Task: estimate the DFT-r2SCAN result for Ti2CuGa (P4/mmm).
Answer: magnetization M 0.45 μB/atom

Q: What does DFT-r2SCAN give for LaCe2Pd4Si4 (Immm, no. 71)?
A: The resistivity × MFP, worst axis is 44.4 ×10⁻¹⁶ Ω m².

Q: What does DFT-r2SCAN give for Ba2MnAs2 (Ibam, no. 72)?
A: The mean local plus induced spin moment per Mn atom is 4.79 μ_B.

Q: What does DFT-r2SCAN give for BaCu4Ga2 (I4/mcm, no. 140)?
A: The Cu NQCC (absolute value) is 13.0 MHz, the highest NQR transition frequency for Cu is 6.57 MHz, the electric field gradient V_zz at Ga is -5.70 ×10²¹ V/m², the asymmetry parameter of the electric field gradient at Ga is 0.40, the Ga NQCC (absolute value) is 23.6 MHz and the highest NQR transition frequency for Ga is 12.1 MHz.

Q: What does DFT-r2SCAN give for SrIn2Sn6 (Cmmm, no. 65)?
A: The N(E_F) is 0.40 per eV per atom.

Task: estimate the DFT-r2SCAN result for Y2CoCuAl4 (Amm2, no. 38).
Answer: imaginary dielectric function ε_2 (interband only) at 3 eV 12 and imaginary dielectric function ε_2 (interband only) at 5 eV 8.6

Q: What does DFT-r2SCAN give for Na2LiAg3Cl6 (C2/m, no. 12)?
A: The Li NQCC (absolute value) is 0.028 MHz and the highest NQR transition frequency for Li is 0.014 MHz.

Task: estimate the r2SCAN+rVV10 result for YScS2Br2 (Pmm2, no. 25).
Answer: cell volume per atom 27.3 A^3/atom

Q: What does DFT-r2SCAN give for strontium thioaluminate (Fddd, no. 70)?
A: The electron occupation of the 3p subshell per aluminum atom is 1.6, the electron occupation of the 3p subshell per sulfur atom is 4.9 and the occupied S 3p band center relative to the valence band maximum is -1.67 eV.

Task: estimate the r2SCAN+rVV10 result for BaSrMgCl6 (P-31c, no. 163).
Answer: average atomic basin volume of barium from Bader analysis 28.2 Å³, average atomic basin volume of strontium from Bader analysis 18.8 Å³, average atomic basin volume of magnesium from Bader analysis 5.5 Å³ and average atomic basin volume of chlorine from Bader analysis 35.7 Å³

Task: estimate the r2SCAN+rVV10 result for KAg3Br6 (Cmmm, no. 65).
Answer: resistivity × MFP, worst axis 163 ×10⁻¹⁶ Ω m²

Q: What does DFT-r2SCAN give for Rh4Ga3Ge (P4/mmm, no. 123)?
A: The CIE L* is 76, the CIE 1976 a* coordinate is 1, the b* value is 0.00 and the chroma C* is 1.

Q: What does DFT-r2SCAN give for Sr2Ag6Zn3 (R-3c)?
A: The N(E_F) is 0.41 per eV per atom.

Q: What does DFT-HSE06 give for C21H13CdNO4 (P-1, no. 2)?
A: The computed bandgap is 3.54 eV.

Q: What does r2SCAN+rVV10 give for HgH4TeO6 (Pna21, no. 33)?
A: The average atomic basin volume of mercury from Bader analysis is 21.8 Å³, the average atomic basin volume of hydrogen from Bader analysis is 1.5 Å³, the average atomic basin volume of tellurium from Bader analysis is 8.5 Å³ and the average atomic basin volume of oxygen from Bader analysis is 15.1 Å³.

Task: estimate the r2SCAN+rVV10 result for CsLuSe2 (R-3m, no. 166).
Answer: nearest-neighbour bond length d(Lu–Se) 2.83 angstrom and nearest-neighbour bond length d(Cs–Se) 3.54 angstrom

Q: What does DFT-r2SCAN give for Hf2TaCo2 (Immm, no. 71)?
A: The electron occupation of the 5d subshell per hafnium atom is 3.0, the occupied Hf 5d band centre relative to E_F is -2.24 eV, the electron occupation of the 5d subshell per tantalum atom is 4.2, the occupied Ta 5d band centre relative to E_F is -2.54 eV, the electron occupation of the 3d subshell per cobalt atom is 7.9 and the occupied Co 3d band centre relative to E_F is -2.19 eV.

Q: What does DFT-r2SCAN give for TiTa2Be9 (R-3m, no. 166)?
A: The resistivity × MFP, worst axis is 25.1 ×10⁻¹⁶ Ω m².

Q: What does DFT-r2SCAN give for SrRuGa2 (R-3m)?
A: The Sr 4d partial density of states at the Fermi level per eV per Sr atom is 0.30, the Ru 4d partial density of states at the Fermi level per eV per Ru atom is 0.57, the Ga 4s partial density of states at the Fermi level per eV per Ga atom is 0.022 and the Ga 4p partial density of states at the Fermi level per eV per Ga atom is 0.32.

Q: What does DFT-r2SCAN give for CaSc3In4 (R-3m)?
A: The imaginary dielectric function ε_2 (interband only) at 0.5 eV is 20, the imaginary dielectric function ε_2 (interband only) at 0.75 eV is 33, the imaginary dielectric function ε_2 (interband only) at 1 eV is 34, the imaginary dielectric function ε_2 (interband only) at 1.25 eV is 33, the imaginary dielectric function ε_2 (interband only) at 1.5 eV is 25 and the imaginary dielectric function ε_2 (interband only) at 2 eV is 20.

Q: What does DFT-r2SCAN give for AgZn3InS5 (P1, no. 1)?
A: The energy separation between the two highest valence bands is 0.01 eV.

Task: estimate the DFT-r2SCAN result for YZr2Al6 (P6/mmm, no. 191).
Answer: average atomic basin volume of yttrium from Bader analysis 15.8 Å³, average atomic basin volume of zirconium from Bader analysis 16.9 Å³ and average atomic basin volume of aluminum from Bader analysis 20.0 Å³

Task: estimate the DFT-HSE06 result for TlPdF4 (C2/c, no. 15).
Answer: computed bandgap 1.86 eV

Task: estimate the DFT-r2SCAN result for Nb3Rh2Pt (P4/mmm, no. 123).
Answer: bare Drude plasma energy 6.67 eV, smallest principal Drude plasma energy ħω_p 6.09 eV, lowest volume plasmon energy E_p 12.31 eV, plasmonic figure of merit −ε′/ε″ at 633 nm 0.12, opaque-surface solar absorptance α_sol 34 % and VLT (10 nm film) 13 %

Task: estimate the DFT-r2SCAN result for DyRu2SiC (Cmcm, no. 63).
Answer: bare Drude plasma energy 3.47 eV, smallest principal Drude plasma energy ħω_p 2.89 eV, lowest volume plasmon energy E_p 19.00 eV, opaque-surface solar absorptance α_sol 47 %, VLT (10 nm film) 25 % and energy width ΔE of the hyperbolic window 0.00 eV

Q: What does r2SCAN+U give for NaTl3Cu4Te2O12 (C2/m, no. 12)?
A: The cell volume per atom is 14.0 A^3/atom.

Task: estimate the r2SCAN+U+rVV10 result for Tl2MnGeCl6 (R-3, no. 148).
Answer: cell volume per atom 26.0 A^3/atom

Task: estimate the DFT-r2SCAN result for YNiCu2 (Cmcm, no. 63).
Answer: reflectivity (450 nm) 54 %, reflectivity (550 nm) 61 %, reflectivity (633 nm) 58 % and reflectivity (650 nm) 58 %

Q: What does DFT-r2SCAN give for Th2(BO4)(PO4) (P21/c, no. 14)?
A: The elastic constant C44 is 57.3 GPa, the elastic constant C55 is 73.0 GPa, the elastic constant C66 is 79.1 GPa, the elastic constant C15 is -30.3 GPa, the elastic constant C25 is -15.6 GPa and the elastic constant C35 is -20.8 GPa.

Task: estimate the r2SCAN shifted to the HSE06 gap result for AcAlSeO6 (P312, no. 149).
Answer: n_∞ 1.85, optical dielectric constant 3.41, refractive index at 589 nm 1.87, birefringence in the long-wavelength limit 0.007, birefringence (λ = 589 nm) 0.006 and Abbe number 49

Q: What does r2SCAN+rVV10 give for InGaSn2S5 (Cmc21, no. 36)?
A: The average Bader charge of In is 1.42 e, the average Bader charge of Ga is 1.29 e, the average Bader charge of Sn is 1.09 e and the average Bader charge of S is -0.98 e.

Task: estimate the DFT-r2SCAN result for LiAgPb2F6 (R-3, no. 148).
Answer: electric field gradient V_zz at Pb -16.5 ×10²¹ V/m², asymmetry parameter of the electric field gradient at Pb 0.00, electric field gradient V_zz at F 2.99 ×10²¹ V/m² and asymmetry parameter of the electric field gradient at F 0.50